First-principles data

Task: estimate the r²SCAN result for Si_Al at the Σ3 (112)[1-10] STGB in CsCl-type RhAl (one solute per 0.87 nm² of GB, occupying the most loosely packed Al site) (remark: not checked against measurements).
Answer: segregation energy from a substitutional site in bulk RhAl (negative if bound) -0.19 eV